Computed values

ωB97M-V//r²SCAN+rVV10 run on (100) LiF, ligand transfer F* + BF2Cl → Cl* + BF3, which hands Cl to a top Li atom (originally bonded to 5 F), 1.18 nm² cell (remark: not checked against measurements; the product has a lower form) finished: energy of the separated products relative to the separated reactants = 1.28 eV, reaction energy of the product desorption step = 0.93 eV
r²SCAN on r²SCAN+rVV10 geometries run on uncovered (110) face of molybdenum, surface Mo atom (bonded to 10 Mo, and to N of the adsorbate; 0.2 Å above the adsorbate-free surface's top heavy atom; one of 3 alike) beside intact adsorbed Hf(NEt2)4, coverage 0.65 per nm² finished: ground-state Bader charge of Mo = 0.11 e, Bader charge on Mo in the core-hole state, including the charge of the hole = -0.34 e
RPBE//rev-vdW-DF2 run on N₂H₄* → NH₂NH* + H* on EtCp-precovered Ru(10-15) (1.8 EtCp/nm²), 1.69 nm² cell finished: ETS − EIS, with the adsorbed reactant as initial state = 0.82 eV, reverse activation barrier from the separately adsorbed products = 1.44 eV
HSE06//r²SCAN+rVV10 run on initially bare SrO-terminated tetragonal SrTiO₃(001) surface with 2 Cl in place of each of 2.5 O per nm², removal of one surface atom as SrCl2(g), 1.21 nm² cell (remark: not checked against measurements; a rebuilt layer, which a real surface needn't reach; an upper bound) finished: removal energy of the most easily removed site found, with surface species providing any ligands = 3.13 eV
r²SCAN+rVV10 run on (0001) face of hexagonal-phase La₂O₃ after hydroxylation, with OH at an areal density of 10.0 nm⁻², surface O atom (bonded to 5 La; 3.3 Å below the adsorbate-free surface's top heavy atom; one of 2 alike) beside reacted H2S (split into SH (on La) and H (on O)), coverage 0.83 per nm² (remark: one of several forms of this termination; the surface is metastable, as it has a lower form; other products may be lower) finished: minimum bond distance r_min(O–La) = 2.38 Å, d_max(O–La) = 3.04 Å
rev-vdW-DF2//r²SCAN+rVV10 run on α-Al₂O₃(0001) bearing 15.3 bridging OH per nm² (hydroxylated), reaction O-H* + AlHMe2 → O-AlMe2* + H2 (first ligand exchange), 1.37 nm² cell (remark: r2SCAN+rVV10 missed its lab check on barriers; a higher saddle may lie on the way; other bonds change too) finished: activation energy from the adsorbed state = 0.39 eV, transition state energy ETS referenced to the non-interacting reactants = -1.32 eV, back-reaction barrier from the surface-bound products = 0.70 eV
r²SCAN run on interstitial O in amorphous In2O3, at a site where it rests at charge 0 as a peroxide ion, with O bonded to In at 2.12 Å, In at 2.20 Å, and O bonded to In at 2.17 Å, In at 2.21 Å (remark: a learned potential made the glass; not checked against measurements, and a related check on crystals missed; a single hole may be bound too weakly; one site in one model; includes a lasting rearrangement of the glass) finished: (0/-1) acceptor level below the conduction band = 0.76 eV, (-1/-2) double acceptor level below the conduction band = 0.77 eV, acceptor ionization energy (0/-1) = 0.30 eV, (-1/-2) double acceptor level above the valence band = 0.28 eV
PBEsol run on β-Si3N4(0001) with 6.0 NH2 and 6.0 NH per nm², band of the symmetric C-H stretch of CH3 bonded to O (2 modes per cell) at the reacting site after the step N-H* + SiPh(OMe)3 → N-SiPh(OMe)2* + MeOH, 1.5 nm² cell (remark: such values missed their lab check in r2SCAN+rVV10; the product may have lower forms) finished: intensity-weighted harmonic frequency ΣI_iω_i/ΣI_i = 2909 cm⁻¹
PBEsol on HSE06 geometries run on 4H-silicon carbide, defect pair of a Ti substitutional on Si and the O interstitial, 4H polytype, charge +1, spin 1/2, on the quasi-cubic site of Si, about Cs symmetry, nucleus: Ti with 1 O at 1.93 Å and 5 C at 1.97 to 2.83 Å, part of the defect, 2.35 Å from the atom with the most spin (remark: not checked against measurements) finished: quadrupole coupling constant eQV_zz/h for titanium-47 = 63.5 MHz
transition-state theory with Eckart tunneling on PBE0-D3(BJ)//ωB97X-D3(BJ) run on reaction of RhCl(PF₃)₂ with SiHCl₃ to form Rh(SiCl₃)(PF₃)₂ and HCl in the gas phase (remark: not checked against measurements; overstated, as the saddle lies below the reactants) finished: decadic logarithm of the reaction rate constant in cm³ per molecule per second at 100 °C in the high-pressure limit = -13.0, decadic logarithm of the reaction rate constant in cm³ per molecule per second at 200 °C in the high-pressure limit = -13.5, decadic logarithm of the reaction rate constant in cm³ per molecule per second at 300 °C in the high-pressure limit = -13.7, decadic logarithm of the reaction rate constant in cm³ per molecule per second at 400 °C in the high-pressure limit = -13.9
optB88-vdW//rev-vdW-DF2 run on Al(CH₃CH(CH₂)CH₃)Cl₂* on Al-terminated Ni₂Al₃(10-11) (remark: the same calculation in rev-vdW-DF2 missed its lab check) finished: adsorption energy, with more negative values meaning stronger binding = -2.63 eV, reaction energy to form it from solid aluminum and gaseous CH₄, HCl and H₂ = -2.50 eV
RPBE at r²SCAN's lattice run on zircon-type hafnium silicate, defect pair of a F substitutional on O and a La substitutional on Hf, charge 0, Cs symmetry, local vibrational mode: the only one, mainly a stretch of Si-F, in a phonon gap (remark: its lab check passed, but had no case like this) finished: ν_harm = 772 cm⁻¹
r²SCAN run on rock salt-type AlN:In,Gd (16.7% In, 16.7% Gd, relative to all cations), stress-free, one quasi-random Al32In8Gd8N48 cell (remark: the same calculation in HSE06 missed its lab check; 4f levels left out) finished: theoretical band-gap energy (counting any defect levels) = 2.55 eV
HSE06 run on C (carbon) (Fd-3m), Cd at a substitutional site, charge +1, spin 3/2, about Td symmetry finished: total spin-up minus spin-down population of the C atoms = 2.70 electrons, total spin-up minus spin-down population of the Cd atoms = 0.30 electrons
PBEsol run on Ruddlesden-Popper form of Ba₄Hf₃O₁₀, (001) film at 0% biaxial strain, space group I4/mmm, the ideal Ruddlesden-Popper cell's axes a ≤ b, single domain at 0 K and fixed strain (remark: not checked against measurements; its symmetry isn't settled) finished: Tr(ε_static)/3 = 36.9, static dielectric constant perpendicular to the film = 26.5, static dielectric constant ε0 in the a direction = 42.1, static εr along b = 42.1, εc(0) = 26.5
r²SCAN+rVV10 run on Ga-doped antipolar orthorhombic Pbca ZrO₂ with 12.5% Ga on the cation sites and 3.12% charge-compensating O vacancies on the O sites, clamped to the polar phase's (111) plane at -2% biaxial strain, in its own lowest orientation, one quasi-random Zr28Ga4O62 cell (remark: not checked against measurements; the monoclinic phase is strongly distorted) finished: total energy minus that of the monoclinic film = 4.5 meV per formula unit